DFT results

- hydroxylated low-quartz SiO2(0001) with 9.7 geminal Si-OH per nm², etch step (*O)2Si(OH)2 + HF(g) + NH3(g) → (*O)2SiF(OH) + H2O(g) + NH3(g) (HF replacing OH, with NH3 as the proton's relay), 1.44 nm² cell: ωB97M-V//r²SCAN+rVV10 (remark: r2SCAN+rVV10 missed its lab check on barriers; a barrierless path may exist; a higher saddle may lie on the way; the saddle covers only a later part of the step; the saddle may be that of another motion) activation energy from the adsorbed state 0.72 eV, transition-state energy relative to the separated reactants -0.43 eV, effective barrier including desorption, defined as the largest rise from any state to a later state 1.06 eV
- InP (indium(III) phosphide), oxygen-for-phosphorus substitution next to a silicon-for-indium substitution, in its lowest form at each charge: HSE06 charge-state transition level (2+/0) referenced to the VBM 0.76 eV, pressure dependence of the (+2/0) level above E_V, d(E_T − E_V)/dP -69 meV/GPa, pressure derivative of the (+2/0) level depth below the conduction-band minimum 158 meV/GPa
- bond-breaking step that turns adsorbed CH2CC into adsorbed CHCC plus hydrogen adatom on Si/Ti-terminated Ti5Si3(0001): harmonic transition-state theory on r²SCAN+rVV10//rev-vdW-DF2 (remark: the same calculation in rev-vdW-DF2 missed its lab check on barriers; run without spin, with rev-vdW-DF2's change with spin added; the program warned about an electronic state) log10 of the forward rate constant in s⁻¹ at 200 °C 3.7, log10 of the forward rate constant in s⁻¹ at 300 °C 5.3, log10 of the forward rate constant in s⁻¹ at 400 °C 6.4, 300 °C reverse rate constant per site at unit coverages, log10(k/s⁻¹) -6.1
- Co substituting for Sc at the coincidence interface of Al3Sc(111) with Ti(0001), one solute atom per 0.87 nm², matched at 1:4 surface cells, rotated by 0°, Ti strained by -1.6% and -1.6%: RPBE (remark: not checked against measurements; an idealized interface, with no sites tried inside the Ti) E_seg at the most stable segregation site, relative to a substitutional site in bulk Al3Sc (negative if bound) -0.98 eV